Computed values

[DFT (r2SCAN)] Ca3Pd4Ge4 in Immm, at 300 K (remark: metallic, and in good metals electrons carry most of the heat; the lattice part leaves out scattering by electrons, so may be too high): a-axis lattice thermal conductivity = 1.4 W m⁻¹ K⁻¹, phonon thermal conductivity along b = 2.2 W m⁻¹ K⁻¹, κ_ph ∥ c = 1.8 W m⁻¹ K⁻¹
[hybrid DFT (HSE06)] CaMgSe2 in R-3m, No. 166: high-frequency relative permittivity = 5.43, real part of the refractive index = 2.33, double refraction = 0.007, sub-bandgap reflectance = 0.160, α_e = 13.2 Å³ per formula unit
[DFT (r2SCAN)] Tb3WO6(BO3) in P6_3, No. 173, at T = 600 K: third-order force as a percentage of the second-order force for classical thermal displacements = 20, % of heat-carrying phonon scattering from 4ph processes = 9, percentage of lattice thermal conductivity from wave-like tunnelling = 34
[DFT (r2SCAN)] Ca3AlAs3 in Pnma, No. 62, at T = 600 K: median group speed of heat-carrying modes in the direction of poorest heat conduction = 2.1 km/s, median heat-carrier lifetime in the least thermally conductive direction = 4.3 ps